Computed values

Q: What does rVV10 give for Si substituting for Al (next to 1 Cl) in Al2Te2ClI [Cm] (1 in 12) (remark: doubtful)?
A: The substitution energy E_sub is 2.12 eV.

Task: estimate the r2SCAN meta-GGA result for Sb substituting for Ag in AgAlO2 [P63/mmc] (1 in 8).
Answer: substitution energy E_sub 0.11 eV

Task: estimate the HSE06 hybrid DFT result for bismuth substituting for tin (Bi(Sn)) in Na2CoSnO4 [P2/m] (site fraction 1/4) (remark: doubtful: it includes the strain energy of another functional's geometry).
Answer: substitution energy E_sub 3.30 eV

Task: estimate the DFT-LDA result for tellurium substituting for silver (Te(Ag)) (site 1 of 2) in Ag3PSe4 [Pmn21] (site fraction 1/12) (remark: doubtful: it includes the strain energy of another functional's geometry).
Answer: substitution energy E_sub 1.01 eV

Q: What does r2SCAN meta-GGA give for tantalum substituting for niobium (Ta(Nb)) (site 2 of 3) in Nb5Ir4Zn [P4/mmm] (site fraction 1/20)?
A: The substitution energy E_sub is -0.08 eV.

Task: estimate the r²SCAN+D3(BJ) result for chlorine substituting for sulfur (Cl(S)) (site 2 of 2) in TiSn4S2Se8 [P3m1] (site fraction 1/6) (remark: doubtful).
Answer: substitution energy E_sub -0.18 eV

Task: estimate the MACE-MPA-0 (machine-learned potential) result for Cl substituting for O (5-fold site) in perovskite YTiO3 [Pnma] (1 in 24).
Answer: substitution energy E_sub 4.82 eV

Task: estimate the MS0 result for Zr substituting for Pb in PbO2 [Pnma] (1 in 8) (remark: doubtful: it includes the strain energy of another functional's geometry).
Answer: substitution energy E_sub -8.24 eV

Q: What does DFT (PBEsol) give for lead substituting for germanium (Pb(Ge)) (4-fold site) in Ca2PtGe2 [C2/m] (site fraction 1/12)?
A: The substitution energy E_sub is 0.80 eV.

Q: What does rMS-RPBEl give for antimony substituting for bismuth (Sb(Bi)) (site 2 of 2) in LiIrBi2O6 [R3] (site fraction 1/6) (remark: doubtful: it includes the strain energy of another functional's geometry)?
A: The substitution energy E_sub is -0.17 eV.

Task: estimate the r²SCAN+rVV10+SOC result for thallium substituting for tin (Tl(Sn)) (next to 1 Ge and 3 Sn) in Sn5Ge4Si3 [Cm] (site fraction 1/15) (remark: doubtful: it includes the strain energy of another functional's geometry).
Answer: substitution energy E_sub 0.62 eV

Task: estimate the r2SCAN meta-GGA result for titanium substituting for yttrium (Ti(Y)) in AlB2-type YB2 (site fraction 1/8).
Answer: substitution energy E_sub -0.38 eV

Task: estimate the r2SCAN meta-GGA result for Cd substituting for Mg in MgRhPdZn [F-43m] (1 in 8).
Answer: substitution energy E_sub 0.88 eV

Q: What does HSE06 hybrid DFT give for Ga substituting for Si in Fe2Al3Si [Fd-3m] (1 in 4)?
A: The substitution energy E_sub is 1.17 eV.

Q: What does DFT (PBEsol) give for arsenic substituting for oxygen (As(O)) in anatase TiO2 (site fraction 1/20)?
A: The substitution energy E_sub is 7.49 eV.

Task: estimate the DFT (PBEsol) result for selenium substituting for tellurium (Se(Te)) (site 1 of 2) in Y4SnPTe2 [P2/m] (site fraction 1/8).
Answer: substitution energy E_sub -0.49 eV